Computed values

Ni at the Σ27 (115)[1-10] symmetric tilt grain boundary of fcc Cu, taking the place of copper atoms, 3.01 solute atoms per square nanometre; LAK + Landauer transport (remark: the same calculation in r2SCAN missed its lab check on pure metals' clean boundaries; may depend on the cell's size; the solute hardly binds there; the solute's site lies off the boundary plane; may not be converged; the boundary changed form in its last relaxation); specific resistance added to the clean boundary's 0.030 fΩ m²; specific resistance 0.155 fΩ m²; mean electron reflection probability 14.8 %; Landauer conductance per area 0.9597 ×10¹⁵ S/m²
bare WC(0001), ending in W, ordered monolayer of the thiol C12H26S (R-SH → RS* + ½ H2, R = dodecyl), 5.47 molecules per nm², 2 per cell; optB88-vdW on rev-vdW-DF2 geometries (remark: not checked against measurements; noisy by about 0.05 eV); work function of the uncoated surface 5.08 eV
amorphous InGaO_x (In/Ga = 2/1), O atom (neighbours Ga at 1.95 Å (which has 6 O), Ga at 1.96 Å (5 O), In at 2.14 Å (6 O), Ga at 2.27 Å (5 O)), non-defective cell, melt-quench realization 2, spectrum broadened by 1 eV, photon energies calibrated using the experimental ZnO peak; LAK with a full core hole on r2SCAN geometries (remark: not checked against measurements; a learned potential made the glass); peak cross-section of the O K-edge absorption (1st of 2 peaks) 0.96 Mb; peak cross-section of the O K-edge absorption (2nd of 2 peaks) 0.88 Mb
monoclinic O₂Zr, Ge(Zr)–Nb(Zr) pair, charge -2, spin 1/2, about C1 symmetry, nucleus: Nb with 7 O at 2.00 to 2.28 Å, part of the defect and with the most spin; r2SCAN on HSE06 geometries (remark: transition-metal guests' couplings missed their lab check; much of the isotropic part may be the PAW potential's error; the PAW potential put a test molecule's isotropic part far off; the orbital term is left out, and may be large; in a test radical the isotropic part was over 25% off the all-electron value); isotropic ⁹³Nb hyperfine coupling a -268 MHz
amorphous In-Ga-Zn oxide (In:Ga:Zn = 3:1:2), Zn atom (bonded to 4 O; 3.64 Å from the defect) at an O vacancy (charge +2; the missing O was bonded to 2 In, 1 Ga and 1 Zn; nearest metals In at 2.0 Å, Ga at 2.1 Å, In at 2.6 Å, Zn at 2.8 Å and Zn at 3.2 Å); LAK on r2SCAN geometries (remark: such values missed their lab check; a learned potential made the glass; includes a lasting rearrangement of the glass; the sign means little, as η is near 1); quadrupole coupling C_Q of ⁶⁷Zn 27.4 MHz
Si2N2O, recoiling Si atom, sinoite structure, axes c < b < a, bonded to 3 N and 1 O, 200-atom cell at 0 K, kicked about 3° off [-100], 15° from pointing at a bonded neighbour, on a line that passes 0.2 Å from the Si atom 3.1 Å ahead, one trajectory after a recoil of 27.1 eV; RPBE on r2SCAN geometries (remark: not checked against measurements); potential energy over the perfect crystal's (at the trajectory's highest frame) 20.23 eV
C_3≡Si• defect near the interface of SiO₂ on the polar faces of 4H-SiC, 0.8 Å into the 4H-SiC from interface 1, the Si face, (0001), of 4H-SiC against SiO2, total charge 0, reaction: Si• + HCl → Si-Cl + H; r²SCAN (remark: one path at one site in one model; not checked against measurements); reaction energy from separated reactants to separated products 1.59 eV
β-N₄Si₃, Pd(Si), charge state +1, total spin 1/2, point group approx. Cs; PBEsol on HSE06 geometries; net spin on all the N atoms 0.63 electrons; net spin on all the Pd atoms 0.33 electrons; net spin on all the Si atoms 0.04 electrons
a-InGaZnO₄ surface at a coverage of 6.9 OH/nm², band of the rock of CH3 bonded to C (mixed with the C-C stretch of CH3 bonded to C; the highest in wavenumber of 3 such; one mode per cell) at the reacting site before the step O-H* + O-SiH2(NHtBu)* → (O)2SiH2* + tBuNH2 (earlier: SiH2(NHtBu)2 binds at O-H and loses NHtBu as tBuNH2), 1.2 nm² surface cell; PBEsol (remark: such values missed their lab check in r2SCAN+rVV10; one small patch, and a learned potential made the glass); harmonic wavenumber 1181 cm-1
gaseous Co(C2Me2)(CO)2(NO), name: (2-butyne)dicarbonyl(nitrosyl)cobalt; ωB97M-V without VV10//ωB97X-D3(BJ) (remark: spin-contaminated); dipole moment 3.64 D
SnS₂/Al₂Se₃ heterobilayer with polar α-In₂Se₃-type Al₂Se₃, 1×1 SnS₂ on the octahedral side of a 1×1 polar layer, the latter strained to match with its dipole pointing away from the interface; HSE06 on r2SCAN+rVV10 geometries (remark: not checked against measurements); calculated band gap 1.96 eV
the gas-phase protolysis Nb(CH3O)5 + HI → Nb(CH3O)4I + CH3OH; collision theory for hard spheres 5 Å across (remark: not checked against measurements; no saddle was found, and the real rate may be far lower); log10 of an upper bound on the rate constant in cm³ molecule⁻¹ s⁻¹ (100 °C, high-pressure limit) -9.6; log10 of an upper bound on the rate constant in cm³ molecule⁻¹ s⁻¹ (200 °C, high-pressure limit) -9.6; log10 of an upper bound on the rate constant in cm³ molecule⁻¹ s⁻¹ (300 °C, high-pressure limit) -9.5; log10 of an upper bound on the rate constant in cm³ molecule⁻¹ s⁻¹ (400 °C, high-pressure limit) -9.5